B substituting for C (next to 3 Ti and 3 Zr) in ZrTi2C3 [P-3m1] (1 in 12) was studied in optB88-vdW, where its density of states within about 0.4 eV of the Fermi level equals 0.194 states/eV per atom.
Within LAK, ordered In$_{0.4}$Ga$_{0.2}$Al$_{0.4}$P [Cm] is found to have a computed widest gap near the Fermi level of 2.279 eV and a computed gap between filled and empty levels of 2.279 eV.
Measurements on Si0.5Ge0.5 (alloy, amorphous) find an optical gap of 1.43 eV (film, hydrogenated a-Si,Ge:H, about 50 at.% Ge, magnetron sputtered, Tauc plot). Within WC, SiGe [I212121] is found to have a computed widest gap near the Fermi level of 0.394 eV and a computed gap between filled and empty levels of 0.394 eV.
Within DFT-LDA, a (11-20)-oriented surface of C3 Nb1 Ta1 Ti1 [P3m1] (film thickness 7.7 Å) is found to have a work function of 4.16 eV.
Within DFT (PBE), the (010) surface of HfNiGeSi [P21/m] (7.3 Å film) is found to have a density of states within about 0.2 eV of the Fermi level of 0.710 states/eV per atom.
Within DFT-LDA, Cl1 Ge1 P1 Sn1 [Pmn2$_{1}$] is found to have a hole mass (harmonic mean over directions) of 0.489 m_e.
ordered Ge$_{0.375}$Sn$_{0.25}$Si$_{0.375}$ [Cm] was studied in DFT (PBE), where its mean distance from Si to its 4 nearest neighbours equals 2.489 Å and its mean distance from Sn to its 4 nearest neighbours equals 2.646 Å.
Within DFT-LDA, a (001)-oriented surface of BiSeCl (bismuth selenochloride) [Pnma] (film thickness 7.8 Å) is found to have a computed band gap of 1.65 eV.
Within DFT (PBEsol), a neutral S self-interstitial in S3 Sb1 Tl3 [R3m] (28-site supercell, all Δμ = 0 relative to the elemental phases) is found to have a formation energy of 0.43 eV.
The (11-20) surface of CuFe [R-3m] (4.9 Å film) was studied in DFT (PBEsol), where its mean distance to the nearest neighbour equals 2.378 Å, its distance between the film's outermost nuclei equals 3.543 Å and its shortest distance between two atoms equals 2.357 Å.
Within revPBE, cubic zirconium nitride is found to have a density of states within about 0.2 eV of the Fermi level of 0.325 states/eV per atom and a mean Fermi velocity of 10.36 10⁵ m/s.
Within DFT (PBEsol), a (10-10) film of NbN (about 10 Å thick, with Zr for the outermost Nb) is found to have a computed band gap of 0.00 eV.
A P substitutional on Se in cubic palladium diselenide (1-in-16 replacement) was studied in DFT (PBE) (remark: doubtful: it includes the strain energy of another functional's geometry), where its substitution energy equals -0.17 eV.
InGa3P4 [Cm] was studied in DFT (PBEsol), where its shortest distance between two atoms equals 2.329 Å.
Within DFT (PBE), a neutral H interstitial in Ag5Pb2O6 [P-31m] (26-atom cell, from the pure elements) is found to have a formation energy of -0.25 eV.
The (11-20) surface of WMo3N4 [P-6m2] (4.3 Å film) was studied in DFT (PBE), where its work function equals 4.17 eV.